La₂AgP₂O in C2/m / PBEsol / formation energy: -1.73 eV/atom
Cd2Hg2SeSTe2 in Pm / r2SCAN / formation energy: -0.42 eV/atom
ZrNb₂ReS₈ in P3m1, (0001) in-plane biaxial strain of +0.8% / vdW-DF (remark: doubtful: a missing or small moment may come from starting with too little spin, or none) / max. atomic spin moment m_s: 0.003 μ_B
NbAuAl in I4mm / LDA / electronic density of states near the Fermi level (within about 0.2 eV): 0.568 states/eV per atom / average Fermi velocity: 3.794 10⁵ m/s / ΔE relative to P63/mmc: -11.23 meV per atom
Sr₂ScSbO₆ in C2/m / TASK (remark: doubtful) / directional harmonic mean hole mass ⟨1/m_h*⟩⁻¹: 1.929 mₑ
Ta₅V in P4/mmm / r2SCAN (remark: without LO-TO splitting) / highest phonon wavenumber at q = 0 (without LO–TO splitting): 210 1/cm
Ba₂Cu₃AgO₄ in C2/m / MACE-MPA-0 (machine-learned potential) / formation energy: -1.38 eV/atom
TaVGe₂Si₂ in C2/m / r2SCAN+SOC / volume per atom: 14.5 Å3/atom